{"formula": "molybdenum", "sg": "Im-3m, cubic", "case": "Ti randomly substituted for Mo, defect-to-lattice-site ratio 6.0:100", "xc": "r2SCAN on PBEsol geometries", "approximate Mo share of the projected DOS at the Fermi level [%]": 94, "approximate Ti share of the projected DOS at the Fermi level [%]": 6}
{"formula": "amorphous solid Ru36Si54N10", "case": "from a melt-quench simulation", "xc": "r2SCAN on PBEsol geometries", "remark": "a learned potential made the glass", "approximate Ru share of the PDOS at EF [%]": 86, "approximate Si share of the PDOS at EF [%]": 12, "approximate N share of the PDOS at EF [%]": 2}